Simulation summary

orthorhombic InGa3AlAs5 (Imm2) | GGA-PBEsol | lattice parameter a: 4.067 Å | b-axis lattice constant: 4.067 Å | cell parameter along the c axis: 28.76 Å | crystal density: 5.065 g/cm3 | average nearest-neighbor distance: 2.476 Å | shortest interatomic distance: 2.458 Å